Simulation summary

1. BiAgCaF6 in P42nm, tetragonal: r²SCAN with spin–orbit coupling magnitude of the valence-band spin splitting 18 meV, magnitude of the conduction-band spin splitting 50 meV, k-linear conduction-band spin-splitting coefficient 0.35 eV Å
2. silver(I) hexafluorophosphate in Fm-3m, cubic: r²SCAN with spin–orbit coupling magnitude of the valence-band spin splitting 0.00 meV, linear-in-k valence-band spin-splitting parameter 0.00 eV Å, magnitude of the conduction-band spin splitting 0.00 meV, k-linear conduction-band spin-splitting coefficient 0.00 eV Å
3. SbNH3F6 in C2/c, monoclinic: r²SCAN with spin–orbit coupling magnitude of the valence-band spin splitting 0.00 meV, linear-in-k valence-band spin-splitting parameter 0.00 eV Å, magnitude of the conduction-band spin splitting 0.00 meV, k-linear conduction-band spin-splitting coefficient 0.00 eV Å
4. Co3MgBiO8 in R-3m, rhombohedral: r²SCAN with spin–orbit coupling magnitude of the valence-band spin splitting 0.00 meV, linear-in-k valence-band spin-splitting parameter 0.00 eV Å, magnitude of the conduction-band spin splitting 0.00 meV, k-linear conduction-band spin-splitting coefficient 0.00 eV Å
5. NbFr3TeS3 in R3m, rhombohedral: r²SCAN with spin–orbit coupling magnitude of the valence-band spin splitting 120 meV, linear-in-k valence-band spin-splitting parameter 0.41 eV Å, magnitude of the conduction-band spin splitting 2 meV, k-linear conduction-band spin-splitting coefficient 0.07 eV Å
6. W3ZrRb2O12 in C2, monoclinic: r²SCAN with spin–orbit coupling magnitude of the valence-band spin splitting 2 meV, magnitude of the conduction-band spin splitting 160 meV, k-linear conduction-band spin-splitting coefficient 0.48 eV Å
7. delafossite CuYO2 in R-3m, rhombohedral: r²SCAN with spin–orbit coupling magnitude of the valence-band spin splitting 0.00 meV, linear-in-k valence-band spin-splitting parameter 0.00 eV Å, magnitude of the conduction-band spin splitting 0.00 meV, k-linear conduction-band spin-splitting coefficient 0.00 eV Å
8. C23H16 in P-1, triclinic: r²SCAN with spin–orbit coupling magnitude of the valence-band spin splitting 0.00 meV, linear-in-k valence-band spin-splitting parameter 0.00 eV Å, magnitude of the conduction-band spin splitting 0.00 meV, k-linear conduction-band spin-splitting coefficient 0.00 eV Å
9. RbKS in Pnma: r²SCAN with spin–orbit coupling magnitude of the valence-band spin splitting 0.00 meV, linear-in-k valence-band spin-splitting parameter 0.00 eV Å, magnitude of the conduction-band spin splitting 0.00 meV, k-linear conduction-band spin-splitting coefficient 0.00 eV Å
10. N2H8PO3F in Pna21, orthorhombic: r²SCAN with spin–orbit coupling magnitude of the valence-band spin splitting 0.00 meV, magnitude of the conduction-band spin splitting 0.00 meV
11. Ni3K2S4 in Fmmm, orthorhombic: r²SCAN with spin–orbit coupling magnitude of the valence-band spin splitting 0.00 meV, linear-in-k valence-band spin-splitting parameter 0.00 eV Å, magnitude of the conduction-band spin splitting 0.00 meV, k-linear conduction-band spin-splitting coefficient 0.00 eV Å
12. RhBiS in P213, cubic: r²SCAN with spin–orbit coupling magnitude of the valence-band spin splitting 250 meV, magnitude of the conduction-band spin splitting 11 meV
13. C13H13ClN2OS in P-1, triclinic: r²SCAN with spin–orbit coupling magnitude of the valence-band spin splitting 0.00 meV, linear-in-k valence-band spin-splitting parameter 0.00 eV Å, magnitude of the conduction-band spin splitting 0.00 meV, k-linear conduction-band spin-splitting coefficient 0.00 eV Å
14. CdNa3Cs3Cl8 in R-3m, rhombohedral: r²SCAN with spin–orbit coupling magnitude of the valence-band spin splitting 0.00 meV, linear-in-k valence-band spin-splitting parameter 0.00 eV Å, magnitude of the conduction-band spin splitting 0.00 meV, k-linear conduction-band spin-splitting coefficient 0.00 eV Å
15. C8H16Cl5NbO2 in P-1: r²SCAN with spin–orbit coupling magnitude of the valence-band spin splitting 0.00 meV, linear-in-k valence-band spin-splitting parameter 0.00 eV Å, magnitude of the conduction-band spin splitting 0.00 meV, k-linear conduction-band spin-splitting coefficient 0.00 eV Å
16. TaZr2TlO8 in Cmmm, orthorhombic: r²SCAN with spin–orbit coupling magnitude of the valence-band spin splitting 0.00 meV, linear-in-k valence-band spin-splitting parameter 0.00 eV Å, magnitude of the conduction-band spin splitting 0.00 meV, k-linear conduction-band spin-splitting coefficient 0.00 eV Å
17. In2Na2SeS3 in C2, monoclinic: r²SCAN with spin–orbit coupling magnitude of the valence-band spin splitting 0.00 meV, linear-in-k valence-band spin-splitting parameter 0.12 eV Å, magnitude of the conduction-band spin splitting 0.00 meV, k-linear conduction-band spin-splitting coefficient 0.08 eV Å
18. TaCoSr2O6 in Fm-3m, cubic: r²SCAN with spin–orbit coupling magnitude of the valence-band spin splitting 0.00 meV, linear-in-k valence-band spin-splitting parameter 0.00 eV Å, magnitude of the conduction-band spin splitting 0.00 meV, k-linear conduction-band spin-splitting coefficient 0.00 eV Å
19. KSc(SeO3)2 in Pnma: r²SCAN with spin–orbit coupling magnitude of the valence-band spin splitting 0.00 meV, linear-in-k valence-band spin-splitting parameter 0.00 eV Å, magnitude of the conduction-band spin splitting 0.00 meV, k-linear conduction-band spin-splitting coefficient 0.00 eV Å
20. AlPoBr in P21/c, monoclinic: r²SCAN with spin–orbit coupling magnitude of the valence-band spin splitting 0.00 meV, linear-in-k valence-band spin-splitting parameter 0.00 eV Å, magnitude of the conduction-band spin splitting 0.00 meV, k-linear conduction-band spin-splitting coefficient 0.00 eV Å
21. C3H6N8O3 in P21/c, monoclinic: r²SCAN with spin–orbit coupling magnitude of the valence-band spin splitting 0.00 meV, linear-in-k valence-band spin-splitting parameter 0.00 eV Å, magnitude of the conduction-band spin splitting 0.00 meV, k-linear conduction-band spin-splitting coefficient 0.00 eV Å
22. Sr(H2PO4)2 in P1: r²SCAN with spin–orbit coupling magnitude of the valence-band spin splitting 1 meV, magnitude of the conduction-band spin splitting 0.00 meV
23. KNOF2 in Pnma: r²SCAN with spin–orbit coupling magnitude of the valence-band spin splitting 0.00 meV, linear-in-k valence-band spin-splitting parameter 0.00 eV Å, magnitude of the conduction-band spin splitting 0.00 meV, k-linear conduction-band spin-splitting coefficient 0.00 eV Å
24. InNa2K3O4 in P21/c, monoclinic: r²SCAN with spin–orbit coupling magnitude of the valence-band spin splitting 0.00 meV, linear-in-k valence-band spin-splitting parameter 0.00 eV Å, magnitude of the conduction-band spin splitting 0.00 meV, k-linear conduction-band spin-splitting coefficient 0.00 eV Å
25. RbBaPSe4 in P21/m: r²SCAN with spin–orbit coupling magnitude of the valence-band spin splitting 0.00 meV, linear-in-k valence-band spin-splitting parameter 0.00 eV Å, magnitude of the conduction-band spin splitting 0.00 meV, k-linear conduction-band spin-splitting coefficient 0.00 eV Å
26. MgSbS2Br in C2/m: r²SCAN with spin–orbit coupling magnitude of the valence-band spin splitting 0.00 meV, linear-in-k valence-band spin-splitting parameter 0.00 eV Å, magnitude of the conduction-band spin splitting 0.00 meV, k-linear conduction-band spin-splitting coefficient 0.00 eV Å
27. ZnMg2F6 in Pnnm, orthorhombic: r²SCAN with spin–orbit coupling magnitude of the valence-band spin splitting 0.00 meV, linear-in-k valence-band spin-splitting parameter 0.00 eV Å, magnitude of the conduction-band spin splitting 0.00 meV, k-linear conduction-band spin-splitting coefficient 0.00 eV Å
28. Li2SiSeS2 in Cmc21: r²SCAN with spin–orbit coupling magnitude of the valence-band spin splitting 1 meV, magnitude of the conduction-band spin splitting 21 meV
29. SrZnF4 in P21/c: r²SCAN with spin–orbit coupling magnitude of the valence-band spin splitting 0.00 meV, linear-in-k valence-band spin-splitting parameter 0.00 eV Å, magnitude of the conduction-band spin splitting 0.00 meV, k-linear conduction-band spin-splitting coefficient 0.00 eV Å
30. CdSb2H4F16 in P-1, triclinic: r²SCAN with spin–orbit coupling magnitude of the valence-band spin splitting 0.00 meV, linear-in-k valence-band spin-splitting parameter 0.00 eV Å, magnitude of the conduction-band spin splitting 0.00 meV, k-linear conduction-band spin-splitting coefficient 0.00 eV Å
31. CdTlKF4 in I4mm, tetragonal: r²SCAN with spin–orbit coupling magnitude of the valence-band spin splitting 1 meV, magnitude of the conduction-band spin splitting 45 meV
32. C6H7BrClN in P-1, triclinic: r²SCAN with spin–orbit coupling magnitude of the valence-band spin splitting 0.00 meV, linear-in-k valence-band spin-splitting parameter 0.00 eV Å, magnitude of the conduction-band spin splitting 0.00 meV, k-linear conduction-band spin-splitting coefficient 0.00 eV Å